First-principles data

We ran RPBE on r2SCAN geometries on Ru on Ta's site in amorphous Ta36Si14N50 (mean over sites) (remark: not checked against measurements; a learned potential made the glass; only 1 site gave a value; sites were chosen for an easy hop of the host's atom) and found that its barrier to hop into a neighbouring Ta vacancy is 1.13 eV. We ran DFT-r2SCAN on Zn on Ta's site in amorphous TaN (mean over sites) (remark: not checked against measurements; a learned potential made the glass; only 1 site gave a value; sites were chosen for an easy hop of the host's atom) and found that its barrier to hop into a neighbouring Ta vacancy is 0.12 eV.